Formula, Space group, Functional, "Computed band gap by G0W0, before the exciton [eV]"
Mg4Nb2O9, P-3c1, "G₀W₀@r2SCAN, before the exciton", 6.09
C20H18O2N4, P-1, "G₀W₀@r2SCAN, before the exciton", 2.06